Calculated properties

PET-OMat-S (machine-learned potential) run on cubic NbIr2Al (Fm-3m) finished: formation enthalpy = -0.5 eV atom⁻¹
r2SCAN run on monoclinic AgMnI4 (C2) (remark: not the ground state; doubtful: it includes the strain energy of another functional's geometry) finished: formation enthalpy = -0.6 eV atom⁻¹
PBEsol run on V4Fe5Ga (P4/mmm) finished: formation enthalpy = -0.2 eV atom⁻¹
r2SCAN run on CdBeSSe (R3m) finished: formation enthalpy = -0.8 eV atom⁻¹
PET-OMat-S (machine-learned potential) run on tetragonal Zr4Ti3Al5V4 (I4mm) finished: formation enthalpy = -0.2 eV atom⁻¹
HSE06 run on tetragonal TiW3Co8 (P-4m2) (remark: doubtful: it includes the strain energy of another functional's geometry) finished: formation enthalpy = 0.1 eV atom⁻¹
PBEsol run on orthorhombic CoNi5 (Cmmm) finished: formation enthalpy = 0.0 eV atom⁻¹
r2SCAN run on Al4TaC5 (I4/m) finished: formation enthalpy = 0.2 eV atom⁻¹
PET-MAD-S 1.6 (machine-learned potential) run on TaPt6Ga (P4/mmm) finished: formation enthalpy = -0.6 eV atom⁻¹
HSE06+D3(BJ) run on monoclinic TiTa2WS8 (P2/m) finished: formation enthalpy = -1.2 eV atom⁻¹
vdW-DF-cx run on orthorhombic ordered In0.5Al0.5Te (Pnma) (remark: doubtful: it includes the strain energy of another functional's geometry) finished: formation enthalpy = -0.3 eV atom⁻¹
SCAN+rVV10 run on cubic Rb2LiNF6 (Fm-3m) finished: formation enthalpy = -1.8 eV atom⁻¹
LAK run on monoclinic PbSn4MgSe6 (P2/m) (remark: doubtful: it includes the strain energy of another functional's geometry) finished: formation enthalpy = -0.5 eV atom⁻¹
AM05 run on tetragonal Ag2InBS4 (I-4) (remark: doubtful: it includes the strain energy of another functional's geometry) finished: formation enthalpy = -0.3 eV atom⁻¹
r2SCAN run on trigonal Cd5HgSSe5 (P3m1) finished: formation enthalpy = -0.7 eV atom⁻¹
TPSS run on ψ-Au3In2 (remark: doubtful: it includes the strain energy of another functional's geometry) finished: formation enthalpy = -0.1 eV atom⁻¹
r2SCAN run on Ti3Nb4N7 (R-3m) finished: formation enthalpy = -1.5 eV atom⁻¹
PBEsol run on monoclinic Ag3In4 (C2/m) finished: formation enthalpy = 0.0 eV atom⁻¹
PET-OMat-S (machine-learned potential) run on rhombohedral BaZn2Si (R3m) finished: formation enthalpy = -0.2 eV atom⁻¹
RPA@r2SCAN run on tetragonal Zr2NbSb (P4/mmm) finished: formation enthalpy = -0.5 eV atom⁻¹
RPA@r2SCAN run on tetragonal Pt2Rh3Al5 (P4/mmm) finished: formation enthalpy = -1.0 eV atom⁻¹
MACE-MPA-0 (machine-learned potential) run on rhombohedral MoFeCo4Al2 (R-3m) finished: formation enthalpy = -0.3 eV atom⁻¹
PET-OMat-S (machine-learned potential) run on tetragonal PbZn4Te5 (I-4m2) finished: formation enthalpy = -0.4 eV atom⁻¹
MACE-MPA-0 (machine-learned potential) run on Al5NAs2Sb2 (R3m) finished: formation enthalpy = -0.2 eV atom⁻¹
HSE06 run on cubic RuPtCuAl (F-43m) (remark: doubtful) finished: formation enthalpy = -0.2 eV atom⁻¹
LDA run on C20H46N2O2Zn2 (P-1) (remark: doubtful: it includes the strain energy of another functional's geometry) finished: formation enthalpy = -0.3 eV atom⁻¹
HSE06 run on tetragonal ZrWO4 (I41/amd) (remark: doubtful: it includes the strain energy of another functional's geometry) finished: formation enthalpy = -2.4 eV atom⁻¹
r2SCAN+rVV10 run on monoclinic Zr4NiPdGe2Si2 (Cm) (remark: doubtful: it includes the strain energy of another functional's geometry) finished: formation enthalpy = -1.0 eV atom⁻¹
r2SCAN+D4 run on SrO2 (Pa-3) finished: formation enthalpy = -2.1 eV atom⁻¹; vs lab value: SrO2 (I4/mmm): formation enthalpy -633.4 kJ/mol (298 K)
PBEsol run on orthorhombic Zn2Ga3AlIn2 (Immm) finished: formation enthalpy = 0.1 eV atom⁻¹
LDA run on trigonal V3Se2Te4 (P3m1), ferromagnetically ordered (remark: doubtful: it includes the strain energy of another functional's geometry) finished: formation enthalpy = -0.4 eV atom⁻¹
MACE-MPA-0 (machine-learned potential) run on hexagonal Sn4C2AsSe (P-6m2) finished: formation enthalpy = 0.6 eV atom⁻¹